First-principles data

formula  space group  case  theory  remark  result
KICl4 (potassium tetrachloroiodate)  I4/mcm, tetragonal  -  r2SCAN+rVV10 shifted to the HSE06 gap  -  refractive index at long wavelengths 2.02; electronic permittivity 4.08; refractive index at 589 nm 2.14; birefringence at long wavelengths 0.286; birefringence at 589 nm 0.346; Abbe number 11
C18H28Cl4N4O10S2Zn  P-1  -  r2SCAN+rVV10  -  energy of formation -0.42 eV/atom
BaCl6V2  P-31m, trigonal  -  r2SCAN+U+rVV10 shifted to the HSE06 gap  -  refractive index at long wavelengths 1.75; electronic permittivity 3.06; refractive index at 589 nm 1.78; birefringence at long wavelengths 0.006; birefringence at 589 nm 0.007; Abbe number 41
AlLu3Ni8  P6_3/mmc, hexagonal  -  r²SCAN  -  colour CIELAB (L*) 81; colour CIELAB (a*) -1; colour CIELAB (b*) 4; colour CIELAB (C*) 4
Fe5NiPt4  Pmmm, orthorhombic  -  r²SCAN  metallic, and in good metals electrons carry most of the heat  bulk over shear modulus 2.59; longitudinal sound speed 4.81 km/s; transverse sound speed 2.43 km/s; mean sound speed 2.73 km/s; Debye temperature 341 K; minimum lattice thermal conductivity 0.95 W/(m K)
Ga2Mg2Se5  P-3m1, trigonal  -  r2SCAN+rVV10  -  gap slope with pressure 62.1 meV/GPa; theoretical gap slope with log volume -2.36 eV; theoretical least direct gap slope with log volume -2.36 eV; hydrostatic bulk modulus 38.0 GPa
B5Be6FrNa2O15  C2, monoclinic  -  r²SCAN  -  volume 11.2 Å³/atom
TbZn3  Pnma, orthorhombic  -  r²SCAN  -  unscreened plasma energy of free electrons 3.65 eV; least unscreened plasma energy over polarisations 3.25 eV; lowest plasmon 13.50 eV; plasmonic quality −ε1/ε2 at 633 nm 0.05; sunlight absorbed by an opaque piece 40 %; daylight through a 10 nm film 22 %
La3Mg7Sn4  C2/m  119Sn Mössbauer spectrum  r²SCAN  -  mean isomer shift against CaSnO3 or SnO2 1.82 mm/s
Bi2CrPd9  P4/mmm, tetragonal  -  r²SCAN  -  net moment 0.00 μB/atom
BrCl3Pa  C2/m, monoclinic  -  r2SCAN+rVV10  -  electron density of states mass 13 m_e; effective density of conduction states at 300 K 1.1e+21 per cm³; distance to the next conduction band of its spin 0.09 eV; hole density of states mass 24 m_e; effective density of valence states at 300 K 2.9e+21 per cm³; distance to the next valence band of its spin 1.86 eV
Au3Ga4PtY2  P-4m2, tetragonal  -  r²SCAN  -  width of hyperbolic range 0.00 eV; mean interband ε2 from 800 to 2500 nm 31
Cu3InSc4  R-3m, rhombohedral  -  r²SCAN  -  permittivity at 633 nm (ε1) 0.95; permittivity at 633 nm (ε2) 11
Au3Sb2  C2/c, monoclinic  -  r²SCAN  -  unscreened plasma energy of free electrons 4.13 eV; least unscreened plasma energy over polarisations 3.79 eV; lowest plasmon 10.68 eV; plasmonic quality −ε1/ε2 at 633 nm 0.22; sunlight absorbed by an opaque piece 38 %; daylight through a 10 nm film 23 %
Ca2CoH5  I4mm, tetragonal  -  r²SCAN  -  nearest neighbours (Co–H) 1.55 Å; nearest neighbours (Ca–H) 2.46 Å
Ag2GaAl  C2/c  -  r²SCAN  -  elastic constant (C44) 40.5 GPa; elastic constant (C55) 28.7 GPa; elastic constant (C66) 34.9 GPa; elastic constant (C15) -0.2 GPa; elastic constant (C25) 0.0 GPa; elastic constant (C35) 0.6 GPa